## CsPuVS4 (P21/m)
r2SCAN+rVV10 results
V/N: 27.1 A^3/atom